First-principles data

Within HSE06 with spin–orbit coupling, Cd0.5Mg0.5S/Zn0.1875Mg0.8125S on GaAs(001) is found to have an electron barrier from the first layer into the second of 0.715 eV, a hole barrier from the first layer into the second of 0.318 eV, a theoretical first layer's gap of 3.13 eV and a theoretical second layer's gap of 4.16 eV. Within HSE06 with spin–orbit coupling, AlAs0.125Sb0.875/InAs0.8125Sb0.1875 (substrate: InAs(001)) is found to have an electron barrier from the first layer into the second of -1.30 eV, a hole barrier from the first layer into the second of -0.0848 eV, a theoretical first layer's gap of 1.50 eV and a theoretical second layer's gap of 0.112 eV. Within HSE06 with spin–orbit coupling, Si0.96875Ge0.03125/Si0.90625Ge0.09375 (substrate: Si0.5Ge0.5(001)) is found to have an electron barrier from the first layer into the second of 0.0500 eV, a hole barrier from the first layer into the second of -0.0317 eV, a theoretical first layer's gap of 0.801 eV and a theoretical second layer's gap of 0.819 eV. In0.3125Al0.6875As/In0.4375Al0.5625P on In0.3125Al0.6875As(001) was studied in HSE06 with spin–orbit coupling, where its electron barrier from the first layer into the second equals -0.276 eV, its hole barrier from the first layer into the second equals 0.295 eV, its theoretical first layer's gap equals 1.88 eV and its theoretical second layer's gap equals 1.90 eV. Within HSE06 with spin–orbit coupling, InP/Hg0.5Cd0.5S0.9375Se0.0625 (substrate: InP(110)) (remark: this method failed a lab check: barrier for electrons) is found to have an electron barrier from the first layer into the second of -0.583 eV. LaInO3/La0.5Bi0.5ScO3 (substrate: LaInO3(001)) was studied in a dielectric-dependent hybrid with spin–orbit coupling (remark: this method failed a lab check: barrier for electrons), where its electron barrier from the first layer into the second equals -0.446 eV. Within HSE06 with spin–orbit coupling, In0.125Ga0.875As/Al0.25Ga0.75As0.75P0.25 (substrate: GaAs(001)) is found to have an electron barrier from the first layer into the second of 0.438 eV, a hole barrier from the first layer into the second of 0.280 eV, a theoretical first layer's gap of 1.09 eV and a theoretical second layer's gap of 1.81 eV. Ge/GaAs0.25P0.625Sb0.125 (substrate: Ge(110)) was studied in HSE06 with spin–orbit coupling (remark: this method failed a lab check: barrier for electrons), where its electron barrier from the first layer into the second equals 0.247 eV. Within HSE06 with spin–orbit coupling, In0.5625Ga0.4375As0.5625P0.4375/Al0.1875Ga0.8125As (substrate: GaAs(001)) is found to have an electron barrier from the first layer into the second of 0.317 eV, a hole barrier from the first layer into the second of 0.0670 eV, a theoretical first layer's gap of 1.15 eV and a theoretical second layer's gap of 1.53 eV. Within HSE06 with spin–orbit coupling, InAs0.9375Sb0.0625/In0.8125Al0.0625Ga0.125As0.9375Sb0.0625 on InAs(001) is found to have an electron barrier from the first layer into the second of 0.0794 eV, a hole barrier from the first layer into the second of 0.0169 eV, a theoretical first layer's gap of 0.212 eV and a theoretical second layer's gap of 0.308 eV. GaSb/In0.125Ga0.875As0.4375Sb0.5625 (substrate: GaSb(001)) was studied in HSE06 with spin–orbit coupling, where its electron barrier from the first layer into the second equals -0.438 eV, its hole barrier from the first layer into the second equals 0.0964 eV, its theoretical first layer's gap equals 0.589 eV and its theoretical second layer's gap equals 0.247 eV. Al0.25Ga0.75As/GaAs0.5P0.5 (substrate: GaAs(001)) was studied in HSE06 with spin–orbit coupling, where its electron barrier from the first layer into the second equals 0.109 eV, its hole barrier from the first layer into the second equals 0.00143 eV, its theoretical first layer's gap equals 1.62 eV and its theoretical second layer's gap equals 1.73 eV. Within HSE06 with spin–orbit coupling, In0.1875Al0.125Ga0.6875As0.1875P0.8125/Al0.4375Ga0.5625As0.8125P0.1875 (substrate: GaAs(001)) is found to have an electron barrier from the first layer into the second of 0.0464 eV, a hole barrier from the first layer into the second of -0.0503 eV, a theoretical first layer's gap of 1.91 eV and a theoretical second layer's gap of 1.91 eV. In0.6875Ga0.3125As/In0.375Al0.625As (substrate: In0.5Al0.5As(001)) was studied in HSE06 with spin–orbit coupling, where its electron barrier from the first layer into the second equals 0.803 eV, its hole barrier from the first layer into the second equals 0.347 eV, its theoretical first layer's gap equals 0.479 eV and its theoretical second layer's gap equals 1.63 eV. Within a dielectric-dependent hybrid with spin–orbit coupling, β-Al0.5Ga1.5O3/β-Al0.75In0.5Ga0.75O3 (substrate: β-Ga2O3(010)) is found to have an electron barrier from the first layer into the second of -0.506 eV, a theoretical first layer's gap of 5.44 eV and a theoretical second layer's gap of 4.96 eV. Within a dielectric-dependent hybrid with spin–orbit coupling, β-Al0.75Ga1.25O3/β-Al1.25Ga0.75O3 (substrate: β-Al0.75Ga1.25O3(−201)) is found to have an electron barrier from the first layer into the second of 0.477 eV, a theoretical first layer's gap of 5.95 eV and a theoretical second layer's gap of 6.58 eV.